Computed values

CsSc3HfS6 (P2_1/m) / DFT-r2SCAN / enthalpy of formation: -2.01 eV per atom
Be7HgPo8 (C2) / DFT-r2SCAN / enthalpy of formation: -0.10 eV per atom
Li2CdAs4O12 (R-3) / r²SCAN+rVV10 / enthalpy of formation: -1.63 eV per atom
BaLa2Sn2Se (Pmmn) / r²SCAN+rVV10 / enthalpy of formation: -1.41 eV per atom
Gd3GeO5N (Cmc2_1) / DFT-r2SCAN / enthalpy of formation: -2.93 eV per atom
CsAg7Bi8F32 (I4/mmm) / r²SCAN0 / enthalpy of formation: -2.21 eV per atom
MgGa2SnN4 (I-42m) / DFT-HSE06 / enthalpy of formation: -0.42 eV per atom
Ta4Bi (I4/mmm) / r²SCAN+rVV10 / enthalpy of formation: 0.03 eV per atom
Cu3Al10Se17 (C2) / DFT-r2SCAN / enthalpy of formation: -0.88 eV per atom
Li2ThGe2 (I4/mmm) / DFT-r2SCAN / enthalpy of formation: -0.60 eV per atom
NaZrTi6N8 (Fm-3m) / DFT-r2SCAN / enthalpy of formation: -1.67 eV per atom
Mg2SnSe2I2 (R-3m) / r²SCAN+rVV10 / enthalpy of formation: -1.03 eV per atom